Simulation summary

Within r²SCAN, Si-site Ta impurity at the 90-degree Shockley partial dislocation in elemental silicon (space group Fd-3m) (Burgers vector 1/6⟨112⟩, line along ⟨110⟩, glide plane (111), core structure: glide set, with the single-period reconstruction, one defect per 15.4 Å of line) is found to have a distance from Ta to its nearest atom (at the core, charge 0) of 2.53 Å, a Löwdin charge of Ta (at the core, charge 0) of 0.36 e, a Hirshfeld moment of Ta (at the core, charge 0) of 0.40 μB, a distance of its best site from the core's centre (charge 0) of 0.9 Å and an excess Voronoi volume of its best site in the clean core (charge 0) of -1.2 %.